{"compound": "α-Ge", "system": "complex formed by carbon on a lattice site and carbon on a lattice site, net spin 0 μB at charge -2 and 1 μB at charge -3, in a metastable form at charge -2", "method": "r2SCAN", "remark": "a lower electronic state was found; the pair isn't bound at some charges; such energies were too low in their lab check", "vertical photoionization energy (electron release from charge -3) [eV]": 0.08, "vertical emission energy if radiative (hole capture at charge -3) [eV]": 0.37}
{"compound": "Ca-doped t-HfO2 (P42/nmc) with 3.12% cation substitution, 1.56% charge-compensating and 3.12% uncompensated O vacancies per O site", "system": "stress-free, one quasi-random Hf31CaO61 cell", "method": "HSE06", "remark": "the same calculation in r2SCAN+rVV10 missed its lab check; the tetragonal cell is distorted, and is tetragonal only on average", "mean static permittivity (at fixed strain)": 33.0, "lowest principal static permittivity (at fixed strain)": 19.3, "middle principal static permittivity (at fixed strain)": 36.1, "highest principal static permittivity (at fixed strain)": 43.5}
{"compound": "reaction Ru(dmpd)2(g) + CH3OH(g) → Ru(s) + 2 Hdmpd(g) + HCHO(g)", "system": "Hdmpd: 2,4-dimethyl-1,3-pentadiene, dmpd: 2,4-dimethylpentadienyl", "method": "CCSD(T) with measured sublimation enthalpies", "reaction enthalpy at 298 K [eV]": 0.02}
{"compound": "(-111)-oriented monoclinic ZrO2 after surface hydroxylation (4.5 × 10¹⁴ OH/cm² in bridging sites)", "system": "surface O atom (bonded to Zr, and to B of the adsorbate; accepting an H bond from O; 0.3 Å above the adsorbate-free surface's top heavy atom) beside the adsorbed product of the step O-H* + BCl3 → O-BCl2* + HCl, coverage 0.75 per nm²", "method": "r2SCAN ΔSCF on r2SCAN+rVV10 geometries", "remark": "its lab check passed, but had no case like this; the product may have lower forms", "core-level O 1s binding energy (from the vacuum level of the adsorbate-free surface, calibrated to one measured line) [eV]": 534.86, "core-level O 1s binding-energy shift (relative to the substrate's own line) [eV]": 0.20, "initial-state part of the O 1s shift (relative to the substrate's own line) [eV]": -0.54, "final-state (screening) part of the O 1s shift (relative to the substrate's own line) [eV]": 0.74}